With LAK on r2SCAN geometries, we obtain for a Zn atom (bonded to 4 O; 3.77 Å from the defect) at interstitial H (charge +1; as a hydroxyl; nearest metals Ga at 2.4 Å, In at 2.5 Å, In at 2.7 Å, In at 2.9 Å and In at 3.0 Å) in amorphous InGaZnO4 (remark: such values missed their lab check; a learned potential made the glass; the sign means little, as η is near 1) a ⁶⁷Zn C_Q of -42.8 MHz.